Simulation summary

| compound | symmetry | method | relative increase in electrical resistivity with temperature at room temperature [% per K] | ρ(77 K) [uOhm cm] | lowest 8 nm nanowire resistivity among the three axes at room temperature [uOhm cm] | current-weighted carrier mean free path ℓ (300 K) [nm] | Drude lifetime τD at room temperature [fs] | electronic thermal conductivity LσT at room temperature (Wiedemann–Franz) [W m⁻¹ K⁻¹] |
|---|---|---|---|---|---|---|---|---|
| hexagonal ScZnGe | P63/mmc | r2SCAN meta-GGA | 0.37 | 4.6 | 57 | 13 | 25 | 23 |